Computed values

According to DFT-PBEsol, KBaHgSb (space group F4̄3m, cubic) has an electron effective mass of 0.18 m₀.